Simulation summary

| formula | space group | theory | lowest zone-centre optic mode frequency (negative when imaginary) [cm-1] |
|---|---|---|---|
| Hf3Rh | Pm-3n | DFT (r2SCAN) | 39.28 |